According to r2SCAN meta-GGA, an H atom (neighbours Zn at 1.66 Å (which has 3 O), In at 1.94 Å (4 O); nearest O at 2.48 and 2.60 Å) at an O vacancy holding one H (charge -1; as H on metal; the missing O was bonded to 1 In and 3 Zn; nearest metals Zn at 1.9 Å, Zn at 2.0 Å, Zn at 2.1 Å, In at 2.1 Å and Zn at 3.0 Å) in amorphous In-Zn mixed oxide with a molar In-to-Zn ratio of 1:3 (remark: such values missed their lab check, which had only other elements; a learned potential made the glass; it may ionize in a larger cell; metals trap two of the electrons, and in HSE06 such forms are almost never as stable as charge +1) has a ²H quadrupolar coupling constant (C_Q) of 0.059 MHz and an EFG tensor asymmetry of 0.27. At the r2SCAN meta-GGA level, an H atom (neighbours In at 1.84 Å (which has 5 O), In at 2.23 Å (5 O); nearest O at 2.63 and 2.82 Å) at an O vacancy holding one H (charge -1; as H on metal; the missing O was bonded to 2 In and 2 Zn; nearest metals In at 2.2 Å, In at 2.2 Å, Zn at 2.5 Å, Zn at 2.9 Å and Zn at 3.0 Å) in amorphous InGaZnO_x (In/Ga/Zn molar ratio 2/1/2) (remark: such values missed their lab check, which had only other elements; a learned potential made the glass; it may ionize in a larger cell; metals trap two of the electrons, and in HSE06 such forms are almost never as stable as charge +1; includes a lasting rearrangement of the glass) shows a ²H quadrupolar coupling constant (C_Q) of 0.034 MHz and an EFG tensor asymmetry of 0.71. According to r2SCAN meta-GGA, an H atom (neighbours Ga at 1.65 Å (which has 3 O), Ga at 1.75 Å (4 O); nearest O at 2.53 and 2.53 Å) at an O vacancy holding one H (charge -1; as H on metal; the missing O was bonded to 1 In and 2 Ga; nearest metals Ga at 1.6 Å, Ga at 2.2 Å, In at 2.5 Å, Ga at 2.7 Å and Ga at 3.5 Å) in amorphous In-Ga-Zn oxide (In:Ga:Zn = 2:3:1) (remark: such values missed their lab check, which had only other elements; a learned potential made the glass; it may ionize in a larger cell; metals trap two of the electrons, and in HSE06 such forms are almost never as stable as charge +1) has a ²H quadrupolar coupling constant (C_Q) of 0.099 MHz and an EFG tensor asymmetry of 0.05. At the r2SCAN meta-GGA level, an H atom (of a hydroxyl; nearest O at 0.979 and 1.99 Å; its O has Zn at 2.05 Å (which has 4 O), In at 2.23 Å (6 O), In at 2.25 Å (6 O)) at interstitial H (charge -1; as a hydroxyl; nearest metals In at 2.6 Å, Zn at 2.6 Å, In at 2.6 Å, In at 2.6 Å and Zn at 2.7 Å) in amorphous In-Ga-Zn oxide (In:Ga:Zn = 2:1:1) (remark: such values missed their lab check, which had only other elements; a learned potential made the glass; it may ionize in a larger cell; metals trap two of the electrons, and in HSE06 such forms are almost never as stable as charge +1) shows a ²H quadrupolar coupling constant (C_Q) of 0.250 MHz and an EFG tensor asymmetry of 0.04. At the HSE06 on r2SCAN geometries level, an H atom (of a hydroxyl; nearest O at 0.973 and 2.06 Å; its O has Zn at 2.02 Å (which has 5 O), Zn at 2.03 Å (4 O), In at 2.45 Å (6 O)) at interstitial H (charge +1; as a hydroxyl; nearest metals Zn at 2.4 Å, In at 2.5 Å, Zn at 2.5 Å, In at 2.6 Å and In at 2.6 Å) in amorphous InGaZnO_x (In/Ga/Zn molar ratio 4/2/3) (remark: such values missed their lab check, which had only other elements; a learned potential made the glass) shows a ²H quadrupolar coupling constant (C_Q) of 0.275 MHz and an EFG tensor asymmetry of 0.04. At the HSE06 on r2SCAN geometries level, an H atom (neighbours In at 1.75 Å (which has 4 O), Ga at 1.83 Å (4 O); nearest O at 2.38 and 2.44 Å) at an O vacancy holding two H (charge 0; as two H on metals; the missing O was bonded to 1 In and 3 Zn; nearest metals Zn at 1.9 Å, Zn at 2.1 Å, In at 2.1 Å, Zn at 2.8 Å and Zn at 3.3 Å) in amorphous InGaZnO_x (In/Ga/Zn molar ratio 3/1/1) (remark: such values missed their lab check, which had only other elements; a learned potential made the glass) shows a ²H quadrupolar coupling constant (C_Q) of 0.078 MHz and an EFG tensor asymmetry of 0.17. At the LAK on r2SCAN geometries level, an H atom (neighbours Zn at 1.78 Å (which has 4 O), Ga at 1.80 Å (4 O), In at 2.08 Å (5 O); nearest O at 2.41 and 2.43 Å) at interstitial H (charge -1; as H on metal; nearest metals Zn at 1.8 Å, Ga at 1.8 Å, In at 2.1 Å, In at 2.7 Å and Zn at 3.1 Å) in amorphous InGaZnO4 (remark: such values missed their lab check, which had only other elements; a learned potential made the glass; usually not the lowest form at this charge) shows a ²H quadrupolar coupling constant (C_Q) of 0.046 MHz and an EFG tensor asymmetry of 0.76. According to r2SCAN meta-GGA, an H atom (neighbours Ga at 1.61 Å (which has 5 O); nearest O at 2.51 and 2.71 Å) at interstitial H (charge -1; as H on metal; nearest metals Ga at 1.6 Å, Ga at 2.6 Å, Ga at 3.1 Å, Ga at 3.2 Å and Ga at 3.3 Å) in amorphous In-Ga mixed oxide with a molar In-to-Ga ratio of 1:5 (remark: such values missed their lab check, which had only other elements; a learned potential made the glass; usually not the lowest form at this charge) has a ²H quadrupolar coupling constant (C_Q) of 0.061 MHz and an EFG tensor asymmetry of 0.07. At the LAK on r2SCAN geometries level, an H atom (neighbours Ga at 1.58 Å (which has 4 O); nearest O at 2.68 and 2.75 Å) at interstitial H (charge -1; as H on metal; nearest metals Ga at 1.6 Å, In at 2.7 Å, Zn at 2.8 Å, In at 3.1 Å and Ga at 3.5 Å) in amorphous InGaZnO_x (In/Ga/Zn molar ratio 2/2/1) (remark: such values missed their lab check, which had only other elements; a learned potential made the glass; usually not the lowest form at this charge; includes a lasting rearrangement of the glass) shows a ²H quadrupolar coupling constant (C_Q) of 0.069 MHz and an EFG tensor asymmetry of 0.04. According to HSE06 on r2SCAN geometries, an H atom (of a hydroxyl; nearest O at 0.997 and 1.76 Å; its O has Zn at 1.92 Å (which has 4 O), Zn at 2.07 Å (4 O), Zn at 2.09 Å (4 O)) at interstitial H (charge +1; as a hydroxyl; nearest metals Zn at 2.3 Å, Zn at 2.4 Å, Zn at 2.5 Å, Zn at 2.7 Å and Zn at 3.0 Å) in amorphous Ga-Zn mixed oxide with a molar Ga-to-Zn ratio of 1:5 (remark: such values missed their lab check, which had only other elements; a learned potential made the glass) has a ²H quadrupolar coupling constant (C_Q) of 0.205 MHz and an EFG tensor asymmetry of 0.03. According to LAK on r2SCAN geometries, an H atom (neighbours Ga at 1.67 Å (which has 3 O), In at 1.97 Å (5 O); nearest O at 2.71 and 2.73 Å) at an O vacancy holding one H (charge -1; as H on metal; the missing O was bonded to 2 In and 2 Ga; nearest metals Ga at 2.0 Å, In at 2.2 Å, In at 2.4 Å, Ga at 2.5 Å and Ga at 3.3 Å) in amorphous In-Ga mixed oxide with a molar In-to-Ga ratio of 3:1 (remark: such values missed their lab check, which had only other elements; a learned potential made the glass; it may ionize in a larger cell; metals trap two of the electrons, and in HSE06 such forms are almost never as stable as charge +1; includes a lasting rearrangement of the glass) has a ²H quadrupolar coupling constant (C_Q) of 0.071 MHz and an EFG tensor asymmetry of 0.26. At the LAK on r2SCAN geometries level, an H atom (neighbours Zn at 1.66 Å (which has 3 O), Zn at 1.67 Å (3 O); nearest O at 2.29 and 2.61 Å) at interstitial H (charge -1; as H on metal; nearest metals Zn at 1.7 Å, Zn at 1.7 Å, In at 2.7 Å, In at 3.0 Å and Zn at 3.0 Å) in amorphous In-Zn mixed oxide with a molar In-to-Zn ratio of 1:5 (remark: such values missed their lab check, which had only other elements; a learned potential made the glass; usually not the lowest form at this charge) shows a ²H quadrupolar coupling constant (C_Q) of 0.067 MHz and an EFG tensor asymmetry of 0.46. At the r2SCAN meta-GGA level, an H atom (of a hydroxyl; nearest O at 0.969 and 2.32 Å; its O has Ga at 2.04 Å (which has 5 O), Zn at 2.12 Å (4 O), Zn at 2.16 Å (4 O)) at interstitial H (charge -1; as a hydroxyl; nearest metals Ga at 2.3 Å, Zn at 2.4 Å, Zn at 2.5 Å, Zn at 2.5 Å and In at 3.1 Å) in amorphous InGaZnO_x (In/Ga/Zn molar ratio 1/1/2) (remark: such values missed their lab check, which had only other elements; a learned potential made the glass; it may ionize in a larger cell; metals trap two of the electrons, and in HSE06 such forms are almost never as stable as charge +1) shows a ²H quadrupolar coupling constant (C_Q) of 0.295 MHz and an EFG tensor asymmetry of 0.02. According to HSE06 on r2SCAN geometries, an H atom (neighbours In at 1.90 Å (which has 5 O), In at 2.04 Å (4 O), In at 2.27 Å (5 O); nearest O at 2.54 and 2.72 Å) at an O vacancy holding two H (charge 0; as two H on metals; the missing O was bonded to 4 In; nearest metals In at 2.1 Å, In at 2.1 Å, In at 2.3 Å, In at 2.5 Å and In at 3.5 Å) in amorphous In-Zn mixed oxide with a molar In-to-Zn ratio of 1:1 (remark: such values missed their lab check, which had only other elements; a learned potential made the glass; includes a lasting rearrangement of the glass) has a ²H quadrupolar coupling constant (C_Q) of 0.049 MHz and an EFG tensor asymmetry of 0.49. At the r2SCAN meta-GGA level, an H atom (neighbours Ga at 1.58 Å (which has 3 O), In at 2.02 Å (5 O); nearest O at 2.51 and 2.64 Å) at an O vacancy holding one H (charge -1; as H on metal; the missing O was bonded to 3 In and 1 Ga; nearest metals In at 2.0 Å, Ga at 2.1 Å, In at 2.2 Å, In at 2.4 Å and Ga at 3.2 Å) in amorphous In-Ga mixed oxide with a molar In-to-Ga ratio of 1:1 (remark: such values missed their lab check, which had only other elements; a learned potential made the glass; it may ionize in a larger cell; metals trap two of the electrons, and in HSE06 such forms are almost never as stable as charge +1) shows a ²H quadrupolar coupling constant (C_Q) of 0.093 MHz and an EFG tensor asymmetry of 0.05. At the HSE06 on r2SCAN geometries level, an H atom (neighbours In at 1.82 Å (which has 5 O), In at 1.97 Å (4 O); nearest O at 2.63 and 2.90 Å) at an O vacancy holding two H (charge 0; as two H on metals; the missing O was bonded to 4 In; nearest metals In at 1.9 Å, In at 2.2 Å, In at 2.4 Å, In at 2.4 Å and Ga at 3.4 Å) in amorphous InGaZnO_x (In/Ga/Zn molar ratio 3/1/2) (remark: such values missed their lab check, which had only other elements; a learned potential made the glass) shows a ²H quadrupolar coupling constant (C_Q) of 0.068 MHz and an EFG tensor asymmetry of 0.11.